Calculated properties

When the Li$_{\mathrm{Mg}}$ defect in Bi$_{2}$MgO$_{4}$ in C2/m, No. 12 is calculated with r2SCAN with HSE06 band edges, the unpaired-spin count for q = +1 is 0.00, the unpaired-spin count for q = 0 is 1 and the unpaired-spin count for q = -1 is 0.00.
We ran r2SCAN+rVV10 with HSE06 band edges on the Sn$_{\mathrm{In}}$ defect in silver indium telluride in I$\bar{4}$2d, No. 122 and found that its unpaired-spin count for q = +1 is 0.00 and its unpaired-spin count for q = 0 is 1.